La2CuMnS5 [Cmc21] | r2SCAN | magnetization 0.25 T | spin polarization at the Fermi level 96 %
NiPdPtZn [No. 119] | r2SCAN | magnetization 0.28 T | spin polarization at the Fermi level -69 %